Calculated properties

SnVZr [I4/mmm, #139] / DFT (r2SCAN) / V/N: 20.2 Å³ per atom
GaLi₂GeO₃N [Ama2, #40] / hybrid DFT (HSE06) / V/N: 11.2 Å³ per atom
C14 Laves phase Cd₂Ca / DFT (r2SCAN) / V/N: 24.9 Å³ per atom
NiGeO3 [Pbca] / r2SCAN+U / V/N: 11.1 Å³ per atom